Simulation summary

When a surface Hf atom (bonded to 6 O and H; 1.2 Å below the adsorbate-free surface's top heavy atom) beside intact adsorbed SiH4 on bare monoclinic HfO2(001) (coverage 0.95 per nm²) is calculated with PBEsol ΔSCF on r2SCAN+rVV10 geometries (remark: its lab check passed, but had no case like this; the surface is metastable, as it has a lower form; its calibration, in a metal, may not carry over; at best metastable, as a reacted form is lower; a bond of the surface opens; less sure for a transition metal in a compound), the BE(Hf 4f7/2) relative to E_vac of the surface prior to adsorption (single-line experimental calibration) is 21.83 eV.
When the band of the antisymmetric Ru-C stretch of C bonded to O and Ru (one mode per cell) at the reacting site after the step O-Ru(C5H5)(CO)2* + H2O → O-Ru(OH)(CO)2* + CpH (earlier: RuCpEt(CO)2 binds at O-H and loses Et as C2H6) on low-cristobalite SiO2(101) (single-silanol coverage: 4.9 nm⁻²) (computational cell 1.6 nm² in area) is calculated with r2SCAN+rVV10 (remark: the product may have lower forms), the average interatomic distance in the bonds that stretch is 1.826 Å and the k∥ (Cartesian, interatomic, along the bond) is 17.3 eV/Å².
When a K-for-Ga substitution in β-gallium oxide (space group C2/m) (charge -1, spin 1/2, on the Ga site with 6 O at a mean 2.00 Å, about C1 symmetry, nucleus: Ga with 4 O at 1.83 to 1.85 Å, 2.91 Å from the atom with the most spin) is calculated with HSE06 (remark: this charge is never the stable one), the ⁶⁹Ga quadrupolar coupling constant CQ is 13.5 MHz, the ηQ is 0.66, the local spin population from Voronoi analysis is -0.003 electrons, the s-projected spin magnetization within the atom's PAW sphere is -0.001 electrons and the site-projected net spin of p character (PAW sphere) is -0.002 electrons.
When Si on Zr's site next to Ta on Zr's site in monoclinic ZrO2 (space group P21/c) (in its lowest form at each charge) is calculated with DD-r2SCAN (remark: not checked against measurements), the trace of the relaxation volume tensor for q = +1, EF at the VBM is -5.4 Å3, the relaxation volume in charge state +1 with the Fermi level at the conduction band minimum is -5.1 Å3, the dΔE_f/dε for (001) in-plane biaxial strain (positive in tension), q = +1, εF = 0 at the VBM is 173 meV/% and the linear coefficient of E_f(ε) for uniaxial stress in the [100] direction, ε > 0 in tension, charge state +1, εF at the VBM is 24 meV/%.
When the reaction H2S(g) → S(surface) + H2(g) on initially unpassivated ruthenium (10-10) surface with sulfur adsorbed to an areal density of 8.7 atoms/nm² (periodic surface cell, 0.92 nm² in area) is calculated with rev-vdW-DF2//r2SCAN+rVV10 (remark: r2SCAN+rVV10 missed its lab check; r2SCAN+rVV10's magnetism here may be an artefact), the integral reaction energy at this coverage, averaged from zero coverage is -2.55 eV.
We ran HISS on an Al vacancy near the interface of SiO2 on the polar faces of Al0.25Ga0.75N (5.9 Å into the Al0.25Ga0.75N from interface 1, the metal face, (0001), of Al0.25Ga0.75N against SiO2, at a site bonded to 4 N) (remark: one site in one model; a metastable level in HSE06; the defect moves or rebonds away from this site; not converged with the cell's size; a broken-symmetry spin state; the same calculation in HSE06 missed its lab check) and found that its defect transition level (+2/+1) above EV of Al0.25Ga0.75N is 1.13 eV.
When the transition state of the gas-phase reaction Hf(CH3O)(MeCp)2(CH3) + cyclo[OSiH2OSiH2OSiH2] → Hf(OSiH2OSiH2OSiH2CH3)(CH3O)(MeCp)2 (singlet path; second reactant: a molecular model of a siloxane ring of three Si; surface modeled: silica) is calculated with ωB97X-D3(BJ), the Hf-C distance (breaking bond) is 2.39 Å, the Mayer bond order for the Hf-C bond being cleaved is 0.67, the Si-O distance (breaking bond) is 1.70 Å, the Mayer bond order for the Si-O bond being cleaved is 0.84, the Hf-O distance (forming bond) is 2.44 Å and the Mayer's bond order for the nascent hafnium-oxygen bond is 0.20.
We ran r2SCAN molecular dynamics on the recoil ejection of Br from the surface of HBr-modified a-InGaZnO4 (6.0 HBr per nm² added to the bare surface) (4.982 eV Br recoil perpendicular to and away from the surface, outermost site, 1 Br–Zn surface bond, cell area 1.16 nm², 0 K, one run) (remark: a learned potential made the glass) and found that its attractive force drawing Br back to the surface after 14.8 fs is 1.90 eV/Å, its attractive force drawing Br back to the surface after 31.3 fs is 1.94 eV/Å, its attractive force drawing Br back to the surface after 50.8 fs is 1.62 eV/Å, its attractive force drawing Br back to the surface after 73.3 fs is 1.26 eV/Å, its attractive force drawing Br back to the surface after 100.3 fs is 0.90 eV/Å and its attractive force drawing Br back to the surface after 131.8 fs is 0.49 eV/Å.
We ran HSE06 on r2SCAN geometries on an O atom (bonded to 1 Ga and 2 Zn; 3.08 Å from the defect) at interstitial H (charge -1; as a hydroxyl; nearest metals Ga at 2.5 Å, Zn at 2.6 Å, Ga at 2.7 Å, Zn at 2.7 Å and Zn at 2.7 Å) in amorphous GaZnO_x (Ga/Zn = 1/2) (remark: such values missed their lab check; a learned potential made the glass; metals trap two of the electrons, and in HSE06 such forms are almost never as stable as charge +1) and found that its ¹⁷O quadrupolar coupling constant C_Q is 2.74 MHz.
We ran PBE0-D3(BJ)/SMD//B3LYP-D4 with no outer waters on the aqueous conversion of [TiO(C6H5O3)(OH)3]²⁻ (distorted octahedral, singlet, ligand bound by 1 carbonyl O and 1 phenolic O) to [TiO(C6H5O3)(OH)3]²⁻ (trigonal bipyramidal, singlet, ligand bound by 1 phenolic O) (ligand, in any protonation state: maltolate) (remark: not checked against measurements) and found that its ΔG° at 25 °C is 10.2 kJ mol⁻¹.
When H_i point defect near the interface of a-La2O3 on a-SiO2 (host a-SiO2, depth from interface 1: 2.4 Å, bonded neighbors: 1 O at q = +1, 1 Si at q = -1) is calculated with HSE06 (remark: one site in one model; a metastable level; includes a wider rearrangement of the stack; not converged with the cell's size; this method missed its lab check; includes rebonding), the E − EV of amorphous La2O3 for the vertical 0 → -1 transition is 4.13 eV, the structural relaxation energy after vertical charging, q = 0 to q = -1 is 2.51 eV and the mass-weighted atomic displacement on charge capture or emission, ΔQ (0/-1) is 14.8 amu^½ Å.
When the reaction Al* + 3 F* + 3 Hdmae(g) → Al vacancy + Al(dmae)3(g) + 3 HF(g) (dmae = 2-dimethylaminoethoxide) at a top Al atom (originally bonded to 3 O and 3 F) on (0001) surface of fluorinated α-Al2O3, 15.3 F atoms/nm² (periodic surface cell, 1.37 nm² in area) is calculated with ωB97M-V//r2SCAN+rVV10 (remark: r2SCAN+rVV10 missed its lab check on which materials etch), the overall reaction energy per atom removed is 4.36 eV.